According to revTPSS, Al4CN2O (I-42m) (at 6 gigapascals) has a computed band gap Eg of 1.90 eV.
At the PBEsol level, Mg3Zr2Ru (P4/mmm) (remark: without LO-TO splitting) shows a highest phonon wavenumber at q = 0 (without LO–TO splitting) of 248 1/cm.